formula, case, method, remark, result
reaction Ni(tmeda)Cl2* → NiCl2* + tmeda* on Al/Ni-terminated NiAl(110) precovered with 21.9 Ni per nm², "1.64 nm² cell, tmeda: tetramethylethylenediamine", RPBE//rev-vdW-DF2, "may include the slab's own magnetism; the path may rise further; only an estimate, as no saddle converged; may be bound too weakly, as this method favours another spin; the top lies below the separated reactants or products", transition-state energy relative to the gas-phase reactant -0.84 eV
the reaction Sc(acac)3* → Sc(CH3C(O)CHC(CH2)O)(acac)2* + H* on Al/Sc-terminated Al3Sc(111) precovered with 6.9 H per nm², "2.03 nm² cell, acac: acetylacetonate", r2SCAN+rVV10//rev-vdW-DF2, the same calculation in rev-vdW-DF2 missed its lab check on clean surfaces' barriers; the search may have missed a lower arrangement of the layer; any barrier to entering the layer is left out, transition-state energy relative to the gas-phase reactant -1.31 eV
Cl loss from WOCl4* to give WOCl3* and Cl* on the Si-terminated (112) facet of tetragonal-phase WSi2 already carrying 18.5 W adatoms per nm², lateral cell area: 1.24 nm², RPBE//rev-vdW-DF2, the layer is metastable; further bonds break past the saddle; the top lies below the separated reactants or products, transition-state energy relative to the gas-phase reactant -5.44 eV
Cl loss from SiHCl3* to give SiHCl2* and Cl* on the Si-terminated (112) facet of tetragonal-phase MoSi2 already carrying 5.6 I adatoms per nm², lateral cell area: 1.24 nm², r2SCAN+rVV10//rev-vdW-DF2, "the same calculation in rev-vdW-DF2 missed its lab check on clean surfaces' barriers; the barrier may be too high, as the path starts above the reactants' lowest state; the surface itself rearranges; the layer rearranges into a higher form than its reference, and a lower one may exist; the search may have missed a lower arrangement of the layer", transition-state energy relative to the gas-phase reactant 1.55 eV
reaction Mo((CH3)3CN)2Cl2* → Mo(CH3C(CH2)(CH3)N)((CH3)3CN)Cl2* + H* on Mo(110) precovered with 11.4 O per nm², lateral cell area: 1.75 nm², RPBE//rev-vdW-DF2, "the layer has a lower arrangement that the search missed; the barrier may be too high, as the path starts above the reactants' lowest state; the layer rearranges into a higher form than its reference, and a lower one may exist", "transition-state energy relative to the gas-phase reactant 4.02 eV; change in apparent activation energy relative to the clean surface, both measured from the gas phase 5.48 eV"
SiF3N(CH3)2* dissociation to SiF2N(CH3)2* + F* over Si-terminated HfSi(210) (lattice constants b < c < a), -, RPBE//rev-vdW-DF2, "the barrier may be too low, as DFT didn't follow the whole path; DFT didn't follow the whole path", transition-state energy relative to the gas-phase reactant 0.58 eV
the reaction SiCl3OC(CH3)(CHC(CH3)(O))* → acac* + SiCl3* on Ni/Si-terminated NiSi(010) (axes b < a < c), acac: acetylacetonate, rev-vdW-DF2, "this method missed its lab check; the path may rise further; only an estimate, as no saddle converged", transition-state energy relative to the gas-phase reactant -1.97 eV
the reaction Rh(acac)(cod)* → Rh(cod)* + acac* on Rh(111) precovered with 5.7 NH per nm², "1.57 nm² cell, acac: acetylacetonate, cod: 1,5-cyclooctadiene", rev-vdW-DF2, this method missed its lab check on clean surfaces' barriers; any barrier to entering the layer is left out, transition-state energy relative to the gas-phase reactant -0.22 eV
ethyl-to-ethylene step CpRu(CO)2Et* → CpRu(CO)2(C2H4)* + H* on Ru(10-15) with a precoverage of 8.9 CO per square nanometre, lateral cell area: 1.69 nm², rev-vdW-DF2, this method missed its lab check on clean surfaces' barriers; any barrier to entering the layer is left out, transition-state energy relative to the gas-phase reactant -1.33 eV
reaction IrCp(CO)2* → Ir(CO)2* + (Cp)* on Ir(100), -, optB88-vdW//rev-vdW-DF2, the same calculation in rev-vdW-DF2 missed its lab check; it probably has a faster way to split, transition-state energy relative to the gas-phase reactant -3.88 eV
decomposition of SiHCl3* to SiCl3* + H* over silicon-terminated Mo3Si(110) with preadsorbed oxygen (16.3 atoms/nm²), lateral cell area: 1.35 nm², optB88-vdW//rev-vdW-DF2, "the same calculation in rev-vdW-DF2 missed its lab check on clean surfaces' barriers; the surface itself rearranges; counts from the reactant's rearranged layer; the top may be too high, as its layer is in a higher form than the reactant's; the search may have missed a lower arrangement of the layer; may include a further rebuilding of the surface; only an estimate, as no saddle converged", transition-state energy relative to the gas-phase reactant 0.59 eV
"Si2H6* dissociation to SiH3SiH2* and H* on CH3-precovered (10.3 nm⁻²), Si-terminated C54-TiSi2(111)", lateral cell area: 1.36 nm², RPBE//rev-vdW-DF2, "the layer has a lower arrangement that the search missed; the surface itself rearranges; counts from the reactant's rearranged layer; may include a further rebuilding of the surface; the barrier may be too low, as DFT didn't follow the whole path", transition-state energy relative to the gas-phase reactant 2.72 eV
the reaction SiHCl3* → SiCl3* + H* on Si-terminated CoSi2(111) precovered with 3.4 acac per nm², "1.49 nm² cell, acac: acetylacetonate", r2SCAN+rVV10//rev-vdW-DF2, "the same calculation in rev-vdW-DF2 missed its lab check on clean surfaces' barriers; the layer has a lower arrangement that the search missed; counts from the reactant's rearranged layer; the barrier may be too low, as DFT didn't follow the whole path; a lower path may have been missed", transition-state energy relative to the gas-phase reactant 2.00 eV
dissociation of adsorbed SiBr3CH3 into adsorbed SiBr3 and CH3 on Si-terminated ZrSi2(021) (lattice parameters c < a < b), -, RPBE//rev-vdW-DF2, "only an estimate, as no saddle converged; further bonds break past the saddle", transition-state energy relative to the gas-phase reactant 2.09 eV
formation of Al(CH3)2* and Cl* from Al(CH3)2Cl* on the Al/Rh-terminated RhAl(110) slab at an initial coverage of 15.8 Rh* per nm², lateral cell area: 1.01 nm², optB88-vdW//rev-vdW-DF2, the same calculation in rev-vdW-DF2 missed its lab check on clean surfaces' barriers, "transition-state energy relative to the gas-phase reactant -2.16 eV; change in apparent activation energy relative to the clean surface, both measured from the gas phase -0.71 eV"
the reaction CO* → C* + O* on Si-terminated NbSi2(10-12) precovered with 11.7 O per nm², 1.53 nm² cell, r2SCAN+rVV10//rev-vdW-DF2, the same calculation in rev-vdW-DF2 missed its lab check on clean surfaces' barriers; the layer has a lower arrangement that the search missed; the surface itself rearranges; may include a further rebuilding of the surface; any barrier to entering the layer is left out, transition-state energy relative to the gas-phase reactant -1.32 eV
reaction Cu(Me-amd)* → Cu* + Me-amd* on Al-terminated θ-CuAl2(001) precovered with 21.9 Cu per nm², "1.46 nm² cell, Me-amd: N,N'-dimethylacetamidinate", rev-vdW-DF2, "this method missed its lab check on clean surfaces' barriers; the layer has a lower arrangement that the search missed; the barrier may be too high, as the path starts above the reactants' lowest state; the surface itself rearranges; counts from the reactant's rearranged layer; the top may be too high, as its layer is in a higher form than the reactant's; the layer is metastable", transition-state energy relative to the gas-phase reactant -3.75 eV
the reaction Al(CH3CH(CH2)CH3)3* → Al(CH3CH(CH2)CH3)2* + CH3CH(CH2)CH3* on Al-terminated RuAl(100) precovered with 13.6 O per nm², 1.61 nm² cell, optB88-vdW//rev-vdW-DF2, the same calculation in rev-vdW-DF2 missed its lab check on clean surfaces' barriers; the layer has a lower arrangement that the search missed; the saddle has no imaginary mode on a rigid slab; the surface itself rearranges; the layer rearranges into a lower form than its reference; the search may have missed a lower arrangement of the layer; may include a further rebuilding of the surface, transition-state energy relative to the gas-phase reactant -2.77 eV
decomposition of AlI3* to AlI2* + I* over aluminum-terminated Al3Ti(110) with preadsorbed bromine (8.6 atoms/nm²), lateral cell area: 1.4 nm², optB88-vdW//rev-vdW-DF2, "the same calculation in rev-vdW-DF2 missed its lab check on clean surfaces' barriers; the layer has a lower arrangement that the search missed; the surface itself rearranges; counts from the reactant's rearranged layer; the top may be too high, as its layer is in a higher form than the reactant's; may include a further rebuilding of the surface", transition-state energy relative to the gas-phase reactant 0.72 eV